HSE run on an O vacancy near the interface of amorphous ZrO2 on amorphous Al2O3, 0.3 Å into the amorphous Al2O3 from interface 2, at a site bonded to 1 Al + 2 Zr (remark: one site in one model; a metastable level; this method missed its lab check) finished: defect level (+1/0) above E_V of a-ZrO₂ = 3.48 eV, separation between the amorphous ZrO₂ conduction-band edge and the +1/0 trap level, E_C − E_t = 1.59 eV, defect level (+1/0) above E_V of a-Al₂O₃ = 3.09 eV, separation between the amorphous Al₂O₃ conduction-band edge and the +1/0 trap level, E_C − E_t = 2.35 eV